Calculated properties

Calculations on monoclinic InAg8Cu2 in C2/m with r2SCAN yield a reflectance at a wavelength of 450 nm of 56 %, a reflectance at a wavelength of 550 nm of 84 %, a reflectance at a wavelength of 633 nm of 93 % and a reflectance at a wavelength of 650 nm of 93 %.
With r2SCAN, we obtain for monoclinic NiMnP4 in P2/m a plasma energy ħω_p of 2.50 eV, an rms Fermi velocity ⟨v_F²⟩^(1/2) of 5.53 ×10⁵ m/s, a bulk resistivity × electron mean free path of 44.3 ×10⁻¹⁶ Ω m², a minimum unscreened plasma frequency of 1.13 eV, a max. plasma freq. of 3.68 eV and an electrical resistivity times electron mean free path (ρ·λ) for transport along the best axis of 20.8 ×10⁻¹⁶ Ω m².
Calculations on rhombohedral Lu2Cs3Cl9 in R-3c with r2SCAN+rVV10 yield an average partial charge on cesium by Bader partitioning of 0.88 e, an average partial charge on lutetium by Bader partitioning of 2.10 e and an average partial charge on chlorine by Bader partitioning of -0.76 e.
Calculations on orthorhombic Au10Pd2La in Fmmm with r2SCAN yield an ε2 at 3 eV excluding the intraband (Drude) term of 11 and an ε2 at 5 eV excluding the intraband (Drude) term of 5.5.
Calculations on monoclinic MoHf3B4 in Pm with r2SCAN (remark: metallic, and in good metals electrons carry most of the heat) yield a Pugh's ductility index (B/G) of 1.28, a speed of sound (longitudinal) of 6.32 km s⁻¹, a shear sound velocity of 3.91 km s⁻¹, an average acoustic velocity of 4.31 km s⁻¹, a Debye temperature TD of 559 K and a minimum lattice thermal conductivity κ_min of 1.5 W/(m K).
Calculations on Y4CoPd3 in P4/mmm with r2SCAN yield a mean atomic volume of 21 Å3/atom.
With r2SCAN, we obtain for orthorhombic In3Fe2Ca in Cmcm a magnetic moment of 0.0 μ_B/atom.
With r2SCAN+rVV10, we obtain for monoclinic Ga2PdBr8 in C2/m a second-order elastic constant C11 of 27.6 GPa, a second-order elastic constant C12 of 5.4 GPa, a second-order elastic constant C13 of 12.0 GPa, a second-order elastic constant C22 of 12.6 GPa, a second-order elastic constant C23 of 6.4 GPa and a second-order elastic constant C33 of 20.3 GPa.
With r2SCAN, we obtain for Hf2Ni2GaSb in I-42d a Hf–Ni nearest-neighbor distance of 2.53 Å, a Ni–Ga nearest-neighbor distance of 2.58 Å and a Ni–Sb nearest-neighbor distance of 2.58 Å.
With r2SCAN, we obtain for tetragonal Ni15TiGe4 in P4/mmm an electronic DOS at the Fermi energy of 0.50 per eV per atom.
Calculations on orthorhombic MgAg2F5 in Pbcn with r2SCAN yield a mean atomic volume of 14 Å3/atom.
With r2SCAN, we obtain for monoclinic ordered AgAlSe0.5S1.5 in C2 a hole effective mass mh* at 7° from the (001) normal of 1.6 mₑ, a mh* along b of 1.9 mₑ and an effective hole mass along a direction 7° from the a axis of 2.4 mₑ.
Calculations on Mg8IrBi2 in C2/m with r2SCAN yield an average QTAIM atomic volume of Mg of 10.5 Å³, an average QTAIM atomic volume of Ir of 60.9 Å³ and an average QTAIM atomic volume of Bi of 53.0 Å³.
Calculations on tetragonal AlCu4Y5 in P4/mmm with r2SCAN yield an unscreened Drude ħω_p of 3.91 eV, a minimum Drude plasma frequency over polarization directions of 3.13 eV, a lowest bulk plasmon energy of 12.26 eV, a localised surface plasmon Q factor (−ε1/ε2) for 633 nm light of 0.07, a solar absorptance at zero transmittance of 43 % and a luminous transmittance of a 10 nm thick film of 36 %.
Calculations on Mo6SnSe8 Chevrel phase with r2SCAN yield a second-order elastic constant C11 of 78.8 GPa, a second-order elastic constant C12 of 48.9 GPa, a second-order elastic constant C13 of 43.1 GPa, a second-order elastic constant C33 of 168 GPa, a second-order elastic constant C44 of 26.8 GPa and a second-order elastic constant C14 of 6.8 GPa.
Calculations on D019 PtCo3 with r2SCAN yield an ε2 at 0.5 eV excluding the intraband (Drude) term of 57, an ε2 at 0.75 eV excluding the intraband (Drude) term of 39, an ε2 at 1 eV excluding the intraband (Drude) term of 30, an ε2 at 1.25 eV excluding the intraband (Drude) term of 32, an ε2 at 1.5 eV excluding the intraband (Drude) term of 44 and an ε2 at 2 eV excluding the intraband (Drude) term of 39.